DFT-r2SCAN predicts that the (20-1) surface of Ho3Cu7Si4 in C2/m has a surface energy of 1.44 J m-2.

DFT-r2SCAN predicts that the (0001) surface of ThNi2 in P6/mmm (no spin) has a surface energy of 1.64 J m-2.

DFT-r2SCAN predicts that the Zr₂Cu₂Si₃(112) surface in P4/nmm has a surface energy of 1.63 J m-2.

DFT-r2SCAN gives the Sr₂La₈ZrSi₅O₂₆(100) surface in P1 (remark: may be polar) a surface energy of 1.63 J m-2.

DFT-r2SCAN predicts that the Ag₂CuPO₄(111) surface in P1 (remark: may be polar) has a surface energy of 0.51 J m-2.

DFT-r2SCAN predicts that the alpha-quartz-type GaAsO₄(011̄2) surface has a surface energy of 0.75 J m-2.

DFT-r2SCAN predicts that the L12 Zr₃Al(211) surface has a surface energy of 1.94 J m-2.

DFT-r2SCAN predicts that the Ta₂Au(111) surface in P4₂/mnm has a surface energy of 2.50 J m-2.

DFT-r2SCAN predicts that the Ta₂WB₂(111) surface in P4/mbm has a surface energy of 3.71 J m-2.

DFT-r2SCAN predicts that the TaMoB(112) surface in P4/mbm has a surface energy of 3.34 J m-2.

DFT-r2SCAN gives the (230) surface of Sc5Rh2Al4 in Pbam a surface energy of 1.72 J m-2.

DFT-r2SCAN predicts that the Ni₂Sn(101̄2) surface in P6₃/mmc (ISPIN = 1) has a surface energy of 1.20 J m-2.

r2SCAN+rVV10 predicts that the MgNi₂(210) surface in Fd3̄m has a surface energy of 2.14 J m-2.

DFT-r2SCAN gives the (11-1) surface of Ag4HgGe2S7 in Cc a surface energy of 0.27 J m-2.

r2SCAN+rVV10 gives the MgCl₆(112̄) surface in C2/m a surface energy of 0.21 J m-2.

DFT-r2SCAN predicts that the SrMg₈Zn₁₅S₂₄(1̄11) surface in P1 has a surface energy of 0.48 J m-2.